DFT results

## Co₄NiCu(112̄0) in P3m1, 4.9 Å slab
vdW-DF results
work function Φ: 4.05 eV

## Mn₂Ni₉Sb in P4/mmm, substitutional Sn on the Sb site (Sn_Sb), 1/4 substitution
SevenNet-l3i5 (machine-learned potential) results
energy of substitution: -0.19 eV

## Na₂ZnSnS₄ in I4̄2m
MACE-MPA-0+D3(BJ) (machine-learned potential) results
incompressibility: 40 GPa

## 2H-tantalum(IV) selenide, substitutional N on the Se site (N_Se), 1/16 substitution
LDA results
remark: doubtful: it includes the strain energy of another functional's geometry
energy of substitution: -0.25 eV

## ZrIn2 in I41/amd, (001) surface, 20.3 Å film
r2SCAN results
surface formation energy: 1.10 J m-2

## CaPd2SiP in I4mm
PBEsol results
enthalpy of formation: -0.92 eV atom⁻¹

## Y₃ZnGa₂(101̄0) in P3̄m1, 12.9 Å slab
MS-B86bl results
remark: doubtful: it includes the strain energy of another functional's geometry
surface formation energy: 1.19 J m-2

## dhcp aluminium
WC results
electronic DOS in a window of about ±0.4 eV centered on the Fermi energy: 0.388 states/eV per atom

## VW2Ge3Si3 in I4mm, In substituting for Ge (next to 1 Ge, 4 Si, 1 V and 4 W), 1 in 12
GAM results
remark: doubtful: it includes the strain energy of another functional's geometry
energy of substitution: 2.35 eV

## ordered Hf₀.₅Zr₀.₅SSe in Cm, sheet, 2-layer slab
r2SCAN+D3(BJ) results
theoretical Eg^dir: 1.065 eV

## V₂MnOs in P4/mmm
r2SCAN results
cell length a: 2.928 Å
unit cell dimension c: 5.891 Å
theoretical density: 11.41 g/cm3
mean NN distance: 2.514 Å
mean V–neighbor distance (14 nearest neighbors): 2.710 Å

## TiV2N in P4/nmm
PBEsol results
minimum optical phonon frequency ω_min at the Γ point (imaginary modes negative): 118.9 cm^-1

## V₅Cr₄(110) in I4/mmm, 12.3 Å slab
LDA results
electronic DOS in a window of about ±0.2 eV centered on the Fermi energy: 1.056 states/eV per atom

## titanium trisulphide, neutral Ti on the S site (Ti_S) (4-fold site) in a sheet, 32-atom supercell, Ti-rich conditions
r2SCAN results
ΔEf: 0.74 eV

## MgLu₂TiO₆ in P2₁/c
PBEsol results
incompressibility: 177 GPa

## Co₂CuAl₄(110) in I4/mmm, 9.8 Å slab
MACE-MPA-0 (machine-learned potential) results
surface formation energy: 1.43 J m-2

## silver tetracyanoborate in P4̄3m, substitutional In on the Ag site (In_Ag), 1/4 substitution
HSE06 results
theoretical largest gap near EF: 5.142 eV
theoretical HOMO-LUMO gap: 5.142 eV

## La₃SeO₃ in R3̄
evGW0@r2SCAN results
theoretical Eg: 1.32 eV

## SrPdSb(112̄0) in P6₃/mmc, 4.5 Å slab
HSE06 results
electronic DOS in a window of about ±0.4 eV centered on the Fermi energy: 0.662 states/eV per atom

## LiVO2 in I41/amd, neutral Li vacancy, 32-atom cell, from the pure elements
r2SCAN results
ΔEf: 2.47 eV

## LaCu₂BiO₂Te₂ in P4mm, neutral vacancy on the O sublattice (V_O), supercell size: 32 atoms, reference: pure elements
MACE-MPA-0 (machine-learned potential) results
ΔEf: 3.97 eV

## Ca₂O₂Cl₃(010) in C2/m, 8.0 Å slab
HSE06 results
remark: doubtful: it includes the strain energy of another functional's geometry
surface formation energy: 0.34 J m-2

## Ge3Sb2SeTe5 in P1, Sn substituting for Ge (site 2 of 3), 1 in 9
PET-MAD-S 1.6 (machine-learned potential) results
remark: doubtful: it includes the strain energy of another functional's geometry
energy of substitution: -0.44 eV

## MoNi2 in Cmcm, (001) surface, 6.2 Å film
PBEsol results
electronic DOS in a window of about ±0.2 eV centered on the Fermi energy: 0.844 states/eV per atom